compound, theory, valence-band deformation potential [eV]
clinopyroxene MgGeO₃, "strained cells' levels (r2SCAN, without spin-orbit coupling)", 1.8